Compound & Space group & System & Theory & Remark & Surface energy σ [J m-2] \\
\hline
Ba24Zr5WO36 & P-3 & (1-10) surface & r2SCAN & - & 0.6 \\
Co3Al3Si4 & Im-3m & (110) surface, no spin & r2SCAN & - & 1.8 \\
N6SO2 (101) & C2/c, #15 & - & r2SCAN+rVV10 & - & 0.1 \\
Ag3AuS2 (silver gold sulfide) & R-3m, #166 & (11-20)-oriented surface & r2SCAN & perhaps lowered by a distortion & 0.2 \\
MnNiAs (manganese nickel arsenide) & P-62m, #189 & (11-22)-oriented surface & r2SCAN & - & 1.1 \\
hexagonal Sc3In & P63/mmc & (10-10) surface & r2SCAN & - & 1.3 \\
KGaTe2 (potassium gallium telluride) & I-42d, #122 & (110)-oriented surface & r2SCAN+rVV10 & - & 0.3 \\
SrGa2S4 (strontium gallium sulfide) & Cccm, #66 & (011)-oriented surface & r2SCAN & - & 0.3 \\
Ba-La-Ag compound BaLa4Ag5 & P4/mmm, #123 & (001)-oriented surface & r2SCAN & - & 0.6 \\
spinel CdCr2O4 (100) & Fd-3m, #227 & - & r2SCAN & may be polar & 1.6 \\
Ti4As3 (titanium arsenide) & I-43d, #220 & (211)-oriented surface & PBEsol & - & 1.7 \\
BiAlTeO6 (10-10) & P312, #149 & - & r2SCAN & - & 1.1 \\
FeCo6In3 & P21/m & (10-2) surface & r2SCAN & - & 1.4 \\
Sr3MgAu3 & C2/m & (10-1) surface & r2SCAN & - & 0.6 \\
ScTe2 (scandium telluride) & Pnma, #62 & (001)-oriented surface & r2SCAN+rVV10 & - & 0.5 \\
Ga3SiCN3 (01-11) & P3m1, #156 & - & r2SCAN & may be polar & 2.8 \\
HoCo2Si2 (holmium cobalt silicide) & I4/mmm, #139 & (104)-oriented surface, NM calculation & r2SCAN & - & 2.0 \\
W2NiB2 & Immm & (010) surface, no spin & r2SCAN & - & 3.3 \\
Hf4N3 (hafnium nitride) & R3m, #160 & (10-17)-oriented surface & r2SCAN+rVV10 & - & 2.2 \\
La3ZnN (lanthanum zinc nitride) & Pnma, #62 & (101)-oriented surface & r2SCAN & - & 0.8 \\
NaGeP & P63mc & (0001) surface & r2SCAN+rVV10 & may be polar & 1.0 \\
Ni-Rh compound NiRh2 & Immm, #71 & (013)-oriented surface & r2SCAN & - & 2.0 \\
Ba3MgSi2O8 & C2/c & (101) surface & r2SCAN & - & 0.9 \\
Sr3AsP2 & P-62m & (11-20) surface & r2SCAN & - & 0.7 \\
Nb2O3 (niobium oxide) & C2/c, #15 & (310)-oriented surface & r2SCAN & - & 1.8 \\
PrAsO (011) & Imm2, #44 & - & r2SCAN & - & 0.7 \\
Ti3ZnB4 (titanium zinc boride) & P-6m2, #187 & (0001)-oriented surface & r2SCAN & - & 1.9 \\
Cu3Au-type ScPt3 (221) & - & - & PBEsol & - & 2.3 \\
NbSi15B8P8 (110) & C2, #5 & - & r2SCAN & may be polar & 1.6 \\
Y3Zr2Sb3 & P63/mcm & (11-22) surface & r2SCAN+rVV10 & - & 1.4 \\
Pd6Ag5Ga & Immm & (011) surface & r2SCAN & - & 1.3 \\
Ta-V-Os compound Ta2VOs & Fm-3m, #225 & (221)-oriented surface & r2SCAN & - & 3.0 \\